## clean molybdenum (110) surface, reaction MoF6 → MoF4* + F* + F* at a full inhibitor layer of butanethiol (bound by BuSH → C4H9S* + ½ H2; 5.9 per nm²), less one molecule per cell,, 1.54 nm² cell
r²SCAN+rVV10 results
remark: not checked against measurements; the inhibitors move aside, over an unknown barrier
ΔE, separated reactants → adsorbed products: -3.77 eV